According to r2SCAN meta-GGA, MgS (space group R3m) has a ΔEf of -1.65 eV per atom. Experiment gives MgS (Fm-3m) a formation enthalpy of -351.6 kJ/mol, or -1.822 eV/atom (298 K).
At the r2SCAN meta-GGA level, Cu5Ge4 (space group C2) shows a ΔEf of 0.11 eV per atom.
According to r2SCAN meta-GGA, Ba2Pt6InGe (space group C2/m) has a ΔEf of -0.73 eV per atom.
At the r2SCAN meta-GGA level, AuPt₆Mn (space group P4/mmm) shows a ΔEf of -0.24 eV per atom.
According to r2SCAN meta-GGA, ZnSrO₂ (space group R3̄m) has a ΔEf of -2.18 eV per atom.
According to r2SCAN meta-GGA, LiPuO₆As (space group P1̄) has a ΔEf of -2.18 eV per atom.
At the r²SCAN+U level, MnHf₄P₆O₂₄ (space group R3̄) shows a ΔEf of -3.04 eV per atom.
At the r²SCAN+rVV10 level, LaTe₂O₅Br (space group I4/mmm) shows a ΔEf of -1.93 eV per atom.
At the r²SCAN+rVV10 level, ZnAg₂SeBr₂ (space group Cmc2₁) shows a ΔEf of -0.50 eV per atom.
According to r²SCAN+rVV10, CeCsS₃ (space group C2/m) has a ΔEf of -1.68 eV per atom.
At the r2SCAN meta-GGA level, AlPd₂La₂ (space group Immm) shows a ΔEf of -0.82 eV per atom.
At the r²SCAN+rVV10 level, Gd2SbI2 (space group P-3m1) shows a ΔEf of -1.48 eV per atom.
At the r2SCAN meta-GGA level, Ag₄Mg₂Sr (space group I4/mmm) shows a ΔEf of -0.23 eV per atom.
At the r2SCAN meta-GGA level, Rh₂Mg₃Sr₄ (space group C2/m) shows a ΔEf of -0.23 eV per atom.
According to r2SCAN meta-GGA, Au₄AgY (space group F4̄3m) has a ΔEf of -0.45 eV per atom.
At the r²SCAN+rVV10 level, Na₂KCs₃I₆ (space group C2/m) shows a ΔEf of -1.62 eV per atom.
According to r2SCAN meta-GGA, MgCl₂O₈ (space group P2₁/c) has a ΔEf of -0.53 eV per atom. In the lab, it shows a formation enthalpy of -588.5 kJ/mol (298 K).
At the r²SCAN+rVV10 level, BiF₃ (space group Cmcm) shows a ΔEf of -2.62 eV per atom. Experimentally, BiF3 (phase not stated) has a formation enthalpy of -887 kJ/mol, or -2.3 eV/atom (298 K).
According to r2SCAN meta-GGA, AgPd₄Co (space group P4/mmm) has a ΔEf of -0.03 eV per atom.
At the r2SCAN meta-GGA level, Ga₃Pt₄CrSr₂ (space group P4̄m2) shows a ΔEf of -0.82 eV per atom.
At the r2SCAN meta-GGA level, Pd₉MnTe₂ (space group P4/mmm) shows a ΔEf of -0.24 eV per atom.
At the r2SCAN meta-GGA level, Al₂IrBa (space group R3m) shows a ΔEf of -0.63 eV per atom.
At the r2SCAN meta-GGA level, Na2H2P2O7 (space group Fddd) shows a ΔEf of -2.11 eV per atom. In the lab, Na2H2P2O7 (monoclinic) shows a formation enthalpy of -2764 kJ/mol (298 K).
At the r2SCAN meta-GGA level, HfNpLa₂N₄ (space group P2/m) shows a ΔEf of -1.67 eV per atom.
According to r2SCAN meta-GGA, CsCl-type MoTa has a ΔEf of -0.20 eV per atom.
At the r2SCAN meta-GGA level, BaCa5Zn6 (space group Cmmm) shows a ΔEf of -0.19 eV per atom.
According to r2SCAN meta-GGA, Ca₃Si₅ (space group Fdd2) has a ΔEf of -0.42 eV per atom.
According to r²SCAN+U, SnCu₂AgF₈ (space group C2/m) has a ΔEf of -1.97 eV per atom.
At the r²SCAN+rVV10 level, Na3Y3NpTe8 (space group R-3m) shows a ΔEf of -1.46 eV per atom.
According to r2SCAN meta-GGA, Ni₆Y₁₂Ge (space group Im3̄) has a ΔEf of -0.35 eV per atom.
At the r²SCAN+rVV10 level, C₁₂H₁₁FO₄S (space group P1̄) shows a ΔEf of -0.32 eV per atom.
According to r2SCAN meta-GGA, Sr2Au9Al3 (space group C2/c) has a ΔEf of -0.57 eV per atom.